optB88-vdW//rev-vdW-DF2 run on surface reaction CO(ads) → C(ads) + O(ads) on Ir(111) with CO preadsorbed at a coverage of 7.8 nm⁻², in-plane cell area 1.03 nm² (remark: not checked against measurements; the layer rearranges into a higher form than its reference, and a lower one may exist) finished: surface reaction energy ΔE, each adsorbate in its own cell = 1.53 eV
r²SCAN run on B2Ta (space group No. 191), Mg diffusing by the vacancy mechanism, on the Ta sublattice, in a pair with one Ta vacancy (remark: this method missed its lab check; the ideal crystal is unstable in this method; a structure wasn't relaxed in its final electronic state) finished: activation energy of diffusion at a fixed vacancy concentration = 6.43 eV